CdAcPO [#129] / r²SCAN / mean atoms-in-molecules (AIM) basin volume for Ac: 23.4 Å^3 / mean atoms-in-molecules (AIM) basin volume for Cd: 19.1 Å^3 / mean atoms-in-molecules (AIM) basin volume for P: 28.3 Å^3 / mean atoms-in-molecules (AIM) basin volume for O: 14.5 Å^3
Pd₇Sc₃Si₄ [#12] / r²SCAN / mean atoms-in-molecules (AIM) basin volume for Sc: 11.0 Å^3 / mean atoms-in-molecules (AIM) basin volume for Pd: 18.7 Å^3 / mean atoms-in-molecules (AIM) basin volume for Si: 14.3 Å^3
PbAl3(BO3)4 [R32] / r²SCAN / mean atoms-in-molecules (AIM) basin volume for Pb: 16.3 Å^3 / mean atoms-in-molecules (AIM) basin volume for Al: 3.2 Å^3 / mean atoms-in-molecules (AIM) basin volume for B: 1.4 Å^3 / mean atoms-in-molecules (AIM) basin volume for O: 12.6 Å^3
MoZnMgO₄ [#74] / r2SCAN+U / mean atoms-in-molecules (AIM) basin volume for Mg: 4.5 Å^3 / mean atoms-in-molecules (AIM) basin volume for Zn: 10.9 Å^3 / mean atoms-in-molecules (AIM) basin volume for Mo: 10.3 Å^3 / mean atoms-in-molecules (AIM) basin volume for O: 13.1 Å^3